MnFe2Ni (space group P4/mmm) was studied in DFT (PBEsol) (remark: doubtful), where its v<sub>L</sub> (polycrystal) equals 6.525 km s⁻¹, its speed of sound (shear waves, polycrystal) equals 3.777 km s⁻¹ and its elastic Debye temperature θ<sub>D</sub> equals 570.0 K.
Within r2SCAN+D3(BJ), C<sub>14</sub>H<sub>22</sub>CuN<sub>4</sub> (space group P-1, no. 2) (under 1 GPa pressure) is found to have a largest single-site spin moment (m<sub>max</sub>) of 0.613 Bohr magnetons.
CoNi<sub>5</sub>Al (space group I4mm, no. 107) was studied in PET-OMat-S (machine-learned potential), where its formation energy from the elements equals -0.14 eV/atom.
Pb<sub>2</sub>Cd<sub>4</sub>Se<sub>3</sub>Te<sub>3</sub> (space group Cm, no. 8) (under 1.5 GPa pressure) was studied in B3PW91, where its computed minimum direct energy gap equals 2.029 eV.
TiWNi<sub>2</sub>Si<sub>2</sub> (space group P2<sub>1</sub>/m, no. 11) was studied in DFT (PBEsol), where its V/N equals 12.6 Å3/atom.
Within HSE06 hybrid DFT, NbPt3 (space group I4/mmm) is found to have a density of states N(E) averaged over approximately E<sub>F</sub> ± 0.2 eV of 0.332 states/eV per atom and a Fermi velocity averaged over the Fermi surface of 6.525 10⁵ m/s.
ScAuSnS4 (space group Imma) was studied in r2SCAN meta-GGA, where its formation energy from the elements equals -0.97 eV/atom.
Within r2SCAN meta-GGA, MgPb<sub>3</sub>S<sub>2</sub>Se<sub>2</sub> (space group R3m, no. 160) is found to have an effective mass of electrons of 0.27 m₀.
NbC (space group P63/mmc) was studied in DFT (PBEsol), where its formation energy from the elements equals -0.62 eV/atom. As measured, NbC (cubic, Fm-3m) has a formation enthalpy of -138.1 kJ/mol, or -0.7157 eV/atom (298 K).
Within mBJ, SrMgO<sub>4</sub> (space group C2, no. 5) is found to have a strong-absorption edge at α = 10 × 10⁴ cm⁻¹ of 6.069 eV, a 589 nm reflectivity of 5.781 %, a refractive index at a wavelength of 589 nm of 1.633, a k (589 nm) of 0.000, a refractive index at a wavelength of 193 nm of 1.874 and a k (193 nm) of 0.202.
Sr<sub>3</sub>PbSn<sub>2</sub>O<sub>9</sub> (space group P-3m1, no. 164) (in the Ba<sub>3</sub>PbSn<sub>2</sub>O<sub>9</sub> lattice) was studied in HSE06 hybrid DFT, where its computed band gap equals 1.41 eV.
Ti3TaSn2 (space group P-3m1) was studied in r2SCAN meta-GGA, where its computed band gap equals 0.00 eV.
Within r2SCAN meta-GGA, RbReO4 (space group I41/a) (+1% biaxial strain in the (100) plane) is found to have a V/N of 18.9 Å3/atom.
Within DFT (PBEsol), Hf<sub>5</sub>Zn<sub>3</sub> (space group P4/mmm, no. 123) (-2% (001) biaxial strain) is found to have a density of states N(E) averaged over approximately E<sub>F</sub> ± 0.2 eV of 0.637 states/eV per atom and a mean in-plane stress (negative in compression) of -1.404 GPa.
Zr4O2SbS (space group P-6m2) (+2.25% shear strain between [0001] and [1-100]) was studied in HSE06 hybrid DFT, where its computed band gap equals 0.00 eV.
Within r2SCAN meta-GGA, Zr<sub>4</sub>CuIn<sub>3</sub> (space group P4/mmm, no. 123) (in the Zr<sub>4</sub>AuIn<sub>3</sub> lattice) is found to have a K<sub>0</sub> of 92 GPa.
Within DFT (PBEsol), CoGaGe (space group P4/nmm) is found to have a lowest q = 0 optical phonon frequency ν<sub>opt</sub> (minus sign if imaginary) of 111.7 1/cm.
Within PET-OMat-S (machine-learned potential), Sr<sub>3</sub>MnN<sub>3</sub> (space group P6<sub>3</sub>/m, no. 176) (-1% (0001) biaxial strain) is found to have a V/N of 19.3 Å3/atom.
Within vdW-DF-cx, La<sub>2</sub>Ir<sub>4</sub>Si<sub>4</sub>ON (space group P4/mmm, no. 123) is found to have a density of states N(E) averaged over approximately E<sub>F</sub> ± 0.4 eV of 0.349 states/eV per atom.
Within TASK, A15 Nb<sub>3</sub>Al (uniaxial [001] strain of -1.5%) is found to have a density of states N(E) averaged over approximately E<sub>F</sub> ± 0.2 eV of 1.272 states/eV per atom.
Within r2SCAN meta-GGA, Hf<sub>3</sub>SSe<sub>5</sub> (space group P31m, no. 157) (remark: doubtful: it includes the strain energy of another functional's geometry) is found to have a formation energy from the elements of -1.60 eV/atom.
V<sub>3</sub>WCo<sub>2</sub>Ge<sub>3</sub> (space group Amm2, no. 38) was studied in DFT (PBEsol), where its crystal density equals 9.418 g/cm³, its nearest-neighbor distance averaged over all atoms equals 2.408 Å, its a-axis length equals 3.217 Å, its b lattice parameter equals 11.43 Å, its lattice constant c equals 6.450 Å and its ⟨d⟩ from the V site to its 11 NNs equals 2.691 Å.
Within r2SCAN meta-GGA, MgPb<sub>3</sub>Sn<sub>2</sub>S<sub>6</sub> (space group P3m1, no. 156) (-1.5% (0001) biaxial strain) is found to have a computed band gap of 0.00 eV.
Co<sub>6</sub>Zn<sub>3</sub>Al<sub>2</sub>Ga (space group Cmmm, no. 65) was studied in PET-OMat-S (machine-learned potential), where its K<sub>0</sub> equals 166 GPa.